First-principles data

With DFT-r2SCAN, we obtain for Rb4Mg3H10 (space group Cmce) (remark: without LO-TO splitting) a highest optical phonon frequency at Γ of 1391 1/cm.

Calculations on rhombohedral Rb3K3SrI8 (space group R-3m) with r2SCAN+rVV10 yield a square root of the c-axis mean-square displacement (MSD) of I at 298 K of 0.187 Å and an rms thermal displacement of I atoms normal to the c axis at 298 K of 0.190 Å.